DFT results

r2SCAN predicts that Hf2TiBi2 [Cmc21] has a magnetic moment of 0.1 μB/atom. r2SCAN+rVV10 predicts that Co5RuTe12 [C2/m] has a magnetic moment of 0.0 μB/atom. r2SCAN gives FeNi12Ge3 [P4/mmm] a magnetic moment of 0.4 μB/atom. r2SCAN gives V2CuZn [Pmma] a magnetic moment of 0.0 μB/atom. r2SCAN predicts that ScCoSn4 [I4/mcm] has a magnetic moment of 0.0 μB/atom. r2SCAN+U+rVV10 predicts that MnZrBr6 [P-31c] has a magnetic moment of 0.0 μB/atom. r2SCAN predicts that Y3CoGa5 [P-62m] has a magnetic moment of 0.0 μB/atom. r2SCAN+U+rVV10 gives NiSb2F8·6H2O [P21/c] a magnetic moment of 0.1 μB/atom.